Computed values

We ran rev-vdW-DF2 on cluster of 2 Bi atoms on freestanding single-layer MoS2 with one S vacancy per 16 top-layer S sites (putative global minimum, unreacted with the surface) (remark: the same calculation in r2SCAN+rVV10 missed its lab check; each separated part has a vacancy of its own; the flat form isn't level) and found that its average adatom–adatom binding energy per atom of the cluster, isolated-adatom reference (positive = attractive) is -0.90 eV and its E_(N−1) + E_1 − E_N (adsorbed clusters and isolated adatom) is -1.80 eV.
We ran harmonic transition-state theory on RPBE//rev-vdW-DF2 on the reaction SiH2I2* → SiH2I* + I* on Co/Si-terminated CoSi(100) precovered with 3.4 CH2CHCH2 per nm² (1.17 nm² cell) (remark: the layer rearranges into a higher form than its reference, and a lower one may exist; it may split as it lands; the barrier may be too high, as the path starts above the reactants' lowest state; the reactant is unbound in this method, so this means little) and found that its log10 of the forward rate coefficient in s⁻¹ at 200 °C is 5.2, its log10 of the forward rate coefficient in s⁻¹ at 300 °C is 6.5 and its log10 of the forward rate coefficient in s⁻¹ at 400 °C is 7.4.
When the reaction AlH2(iPr-amd)* → AlH2* + iPr-amd* on Al/Cu-terminated η2-CuAl(001) (axes b < c < a) (iPr-amd: N,N'-diisopropylacetamidinate) is calculated with harmonic transition-state theory on r²SCAN+rVV10//rev-vdW-DF2 (remark: the same calculation in rev-vdW-DF2 missed its lab check on barriers; the barrier may be too low, as DFT didn't follow the whole path), the log10 of the forward rate coefficient in s⁻¹ at 200 °C is 2.5, the log10 of the forward rate coefficient in s⁻¹ at 300 °C is 4.3, the log10 of the forward rate coefficient in s⁻¹ at 400 °C is 5.6, the log10 of the reverse rate coefficient in s⁻¹ per surface site at 300 °C, for unit coverages of the reacting species is 5.1 and the log10 of the reaction probability per incident gas molecule at 300 °C is 0.0.
When an In vacancy near the interface of pseudomorphic In0.5Ga0.5As on InP(001) (2.2 Å into the In0.5Ga0.5As from interface 1, at a site bonded to 4 As) is calculated with TASK (remark: one site in one model; the defect moves or rebonds away from this site; not converged with the cell's size; a broken-symmetry spin state; the same calculation in HSE06 missed its lab check), the spacing of the (q/q−1) and (q+1/q) charge transition levels, U_eff = ε(q/q−1) − ε(q+1/q), at q = 0 is -0.45 eV and the spacing of the (q/q−1) and (q+1/q) charge transition levels, U_eff = ε(q/q−1) − ε(q+1/q), at q = -1 is 0.10 eV.
We ran optB88-vdW//rev-vdW-DF2 on the reaction cyclo[CH2CH2CHCHCH2CHCHCH]* + O* → cyclo[CCH2CH2CHCHCHCH2CH]* + OH* on Ir(100) (remark: the same calculation in rev-vdW-DF2 missed its lab check) and found that its activation energy relative to the separately adsorbed reactants is 0.71 eV.
We ran HSE06 on a S interstitial defect (S(i)) in fluorite calcium fluoride (at the global minimum of its migration energy profile) (remark: a rival form or path lies close; not checked against measurements) and found that its ΔV_rel (q = +2, E_F = E_V) is 29.9 Å^3 and its relaxation volume at charge +2, Fermi level at the bottom of the conduction band is 54.3 Å^3.
When the reaction Ni(acac)2* → Ni(acac)* + acac* on Al-terminated NiAl(100) (acac: acetylacetonate) is calculated with rev-vdW-DF2 (remark: this method missed its lab check), the activation energy (E_a) relative to the adsorbed reactant state is 0.35 eV and the transition-state energy referenced to the vapour-phase reactant is -6.34 eV.
We ran PBEsol on the band of the bend of SiH bonded to Ge and two Si (mixed with the bend of SiH bonded to three Si; 2 modes per cell) beside the reacting site before the step SiH2Cl2(g) → SiH2Cl* + Cl* (at two bonded surface atoms (bare Si and bare Ge)) on Si(110) surface with all other sites capped by H (computational cell 1.3 nm² in area) and found that its mean harmonic wavenumber weighted by IR intensity is 578 1/cm.
When the Sc-La pair (Sc(Hf)–La(Zr)) in HfZrO4 (HZO) [Pc] (chemically ordered alloy, most stable configuration at every charge state) is calculated with DD-r²SCAN (remark: the pair may not be bound; not checked against measurements), the ΔV_rel (q = -2, E_F = E_V) is 14.7 Å^3, the relaxation volume at charge -2, Fermi level at the bottom of the conduction band is 10.4 Å^3, the rate of change of the formation energy with equibiaxial tensile strain in (001), charge -2, Fermi level at the top of the valence band is -262 meV/% and the dE_f/dε (uniaxial stress ∥ [100], tensile ε > 0, q = -2, E_F = E_VBM) is -26 meV/%.
We ran r²SCAN+rVV10 on the reaction I(g) → I(surface) on reconstructed C54 TiSi2(001) slab with 0.6 I per nm² adsorbed (periodic surface cell, 1.57 nm² in area) (remark: not checked against measurements) and found that its avg. reaction energy, zero to current coverage is -3.14 eV.
When the reaction O-SiH2(NMe2)* + O3 → O-SiH(NMe2)(OOOH)* (oxidant's insertion; following O-H* + SiH2(NMe2)2 → O-SiH2(NMe2)* + HNMe2; the grafted Si is bonded to one O of the surface) on α-cristobalite SiO2(101) terminated by 4.9 non-geminal single silanol groups per nm² (slab model with a 1.63 nm² lateral cell) is calculated with rev-vdW-DF2//r²SCAN+rVV10 (remark: not checked against measurements), the ΔE_ads before reaction (negative if bound) is -0.55 eV and the E_rxn (product vs. separated reactants) is -3.34 eV.
We ran rev-vdW-DF2 on the step CH3CH2I* → CH3CHI* + H* on COD-precovered Ru(0001) (1.3 COD/nm²) (1.59 nm² cell, cod: 1,5-cyclooctadiene) (remark: this method missed its lab check on clean surfaces' barriers; a lower path, on which other bonds change too, may exist; any barrier to entering the layer is left out; a reactant or product has no intact minimum; further bonds break past the saddle) and found that its transition-state energy referenced to the vapour-phase reactant is -0.38 eV.
When selenium-doped In2O3 (Ia-3) with [Se_In] = 1.9×10²¹ cm⁻³ (6.25% of that sublattice) (periodic neutral doping, 6 O neighbour shell, cell fixed at the r2SCAN lattice of the undoped host, site symmetry 1) is calculated with r²SCAN (remark: not checked against measurements; another form is close in energy, and other methods may prefer it), the linear lattice strain per unit dopant concentration is 2.07 Å^3 and the calculated ΔE_g from dopant-induced strain only is -0.067 eV.
We ran HSE06 on r²SCAN geometries on a Zn atom (with a share of the trapped electrons; neighbours O at 1.96, 1.99 and 2.08 Å; nearest metal In at 2.82 Å; 4.08 Å from the defect) at interstitial H (charge -1; as a hydroxyl; nearest metals Zn at 2.5 Å, In at 2.5 Å, Zn at 2.5 Å, In at 2.9 Å and Zn at 3.1 Å) in amorphous In-Zn-O with In:Zn = 2:1 (remark: such values missed their lab check; a learned potential made the glass; it may ionize in a larger cell; metals trap two of the electrons, and in HSE06 such forms are almost never as stable as charge +1) and found that its nuclear quadrupole coupling constant C_Q of ⁶⁷Zn is -20.8 MHz and its η (EFG) is 0.32.
We ran ωB97X-D3(BJ) on gas-phase Hf(N(CH3)2)4 + OH -> Hf(CH3NCH2)(N(CH3)2)3 + H2O and found that its molar reaction entropy Δ_rS at T = 298 K and p = 1 bar is 21.7 J/(mol K) and its ΔZPE_rxn is -2.4 kJ/mol.
We ran r²SCAN on HSE06 geometries on interstitial Ir in 4H-SiC [P63mc] (4H polytype, charge 0, spin 1/2, about C1 symmetry, nucleus: Si with 4 C at 1.77 to 1.89 Å, 1.77 Å from the atom with the most spin) (remark: the isotropic part lacks core polarization) and found that its ²⁹Si isotropic hyperfine coupling constant is -22.8 MHz and its anisotropic HF interaction constant b for ²⁹Si (defined by A∥ = a + 2b) is -2.86 MHz.
We ran LAK ΔSCF on r²SCAN geometries on an In atom (with a share of the trapped electrons; neighbours O at 2.05, 2.13 and 2.23 Å; nearest metal In at 3.00 Å; 4.37 Å from the defect) at interstitial H (charge -1; as a hydroxyl; nearest metals In at 2.3 Å, In at 2.6 Å, In at 2.7 Å, In at 2.9 Å and In at 3.0 Å) in amorphous form of In2O3 (remark: not checked against measurements; a learned potential made the glass; metals trap two of the electrons, and in HSE06 such forms are almost never as stable as charge +1; includes a lasting rearrangement of the glass; without the cell's charged background, about 0.2 eV higher per unit of positive charge) and found that its In 3d XPS binding energy shift vs. the mean over In atoms in the defect-free film is 0.14 eV.
When Al/Fe(100) (single adatom) is calculated with transition-state theory on r²SCAN+rVV10 with RPBE's prefactor (remark: this method missed its lab check on barriers), the per-path rate constant for hopping in the lowest-barrier direction at 25 °C is 0.0011 s⁻¹, the per-path rate constant for hopping in the lowest-barrier direction at 100 °C is 1.5 s⁻¹, the per-path rate constant for hopping in the lowest-barrier direction at 250 °C is 6100 s⁻¹ and the per-path rate constant for hopping in the lowest-barrier direction at 400 °C is 600000 s⁻¹.
We ran DD-PBE0 on HSE06 geometries on vanadium on the Ge site in rutile germanium dioxide [P42/mnm] (charge -1, spin 1, about D2h symmetry, nucleus: Ge with 6 O at 1.84 to 1.92 Å, 3.44 Å from the atom with the most spin, mean of 4 alike) (remark: the isotropic part lacks core polarization) and found that its ⁷³Ge isotropic HF parameter a is -3.57 MHz and its ⁷³Ge anisotropic hf coupling A_aniso (A∥ = A_iso + 2A_aniso) is -0.16 MHz.
We ran HSE06 on r²SCAN geometries on a Ga atom (bonded to 4 O; 3.37 Å from the defect) at interstitial H (charge -1; as H on metal; nearest metals Ga at 1.5 Å, Ga at 2.5 Å, Ga at 2.8 Å, Ga at 2.9 Å and Ga at 2.9 Å) in amorphous Ga-Zn-O with Ga:Zn = 5:1 (remark: such values missed their lab check; a learned potential made the glass; usually not the lowest form at this charge; includes a lasting rearrangement of the glass) and found that its ⁷¹Ga quadrupolar coupling constant C_Q is 20.4 MHz.
When an O atom (bonded to 2 In and 1 Ga; 3.20 Å from the defect) at an O vacancy holding one H (charge -1; as H on metal; the missing O was bonded to 2 In and 1 Ga; nearest metals In at 1.9 Å, In at 2.1 Å, Ga at 2.4 Å, Ga at 3.3 Å and Ga at 3.4 Å) in a-InGaZnO (In:Ga:Zn = 3:2:1) is calculated with HSE06 on r²SCAN geometries (remark: such values missed their lab check; a learned potential made the glass; it may ionize in a larger cell; metals trap two of the electrons, and in HSE06 such forms are almost never as stable as charge +1), the ¹⁷O quadrupole coupling constant (C_Q) is 5.46 MHz.
When the aqueous conversion of [Mo(C6H4O2)(H2O)4]⁺ (octahedral, quartet, ligand bound by 2 phenolic O) to [Mo(C6H5O2)(OH)(H2O)4]⁺ (octahedral, quartet, ligand bound by 1 phenolic O, protonated at phenolic O) (balanced by liquid water; ligand, in any protonation state: catecholate) is calculated with PBE0-D3(BJ)/SMD//B3LYP-D4 with no outer waters (remark: not checked against measurements; a structure keeps a stray imaginary mode), the standard Gibbs energy change (ΔG°, 25 °C) is 24.6 kJ/mol.
We ran PBEsol on (Bi, Li) co-doped BaZrO3 perovskite (1 Bi and 1 Li on Ba sites per 8 f.u.) (space group P4mm, lowest-energy configuration sampled, fully relaxed at zero pressure) (remark: not checked against measurements) and found that its calculated VBM–CBM gap is 3.38 eV.
In the lab, Pt (fcc, Fm-3m) shows a work function of 5.32 eV. We ran PBEsol on the (701) surface plane of Pt (platinum) [Fm-3m] (miscut from (100), without reconstruction) (remark: not checked against measurements) and found that its workfunction is 5.71 eV.